DFT results

Crystal; Symmetry; Case; Method; Result
orthorhombic LaSnBi; Cmcm; -; r2SCAN+rVV10; r2SCAN+rVV10 work of adhesion to MgO(001) 0.61 J/m^2
L21 ScCu2Al; -; -; r2SCAN+rVV10; r2SCAN+rVV10 work of adhesion to MgO(001) 1.42 J/m^2
monoclinic Sc4GaTe3; P2/c; -; r2SCAN+rVV10; "r2SCAN+rVV10 work of adhesion to MgO(001) 0.73 J/m^2; r2SCAN+rVV10 interface energy with MgO(001) 1.24 J/m^2; wetting ratio W_ad/2γ with MgO(001) (r²SCAN+rVV10) 0.51"
orthorhombic Hf2TiN2; Immm; partner: MgO(001); r2SCAN+rVV10; r2SCAN+rVV10 work of adhesion to MgO(001) 2.20 J/m^2
TaNb; Cmmm; partner: MgO(001), face: (1 1 0); r2SCAN+rVV10; "r2SCAN+rVV10 work of adhesion to MgO(001) 1.80 J/m^2; wetting ratio W_ad/2γ with MgO(001) (r²SCAN+rVV10) 0.30"
HfTaAlC; P-6m2; -; r2SCAN+rVV10; "r2SCAN+rVV10 work of adhesion to MgO(001) 1.16 J/m^2; wetting ratio W_ad/2γ with MgO(001) (r²SCAN+rVV10) 0.25"
tetragonal LaAlGe; I41md; -; r2SCAN+rVV10; r2SCAN+rVV10 work of adhesion to MgO(001) 1.17 J/m^2
NbRhSb; F-43m; -; r2SCAN+rVV10; "r2SCAN+rVV10 work of adhesion to MgO(001) 0.88 J/m^2; r2SCAN+rVV10 interface energy with MgO(001) 1.71 J/m^2; wetting ratio W_ad/2γ with MgO(001) (r²SCAN+rVV10) 0.33"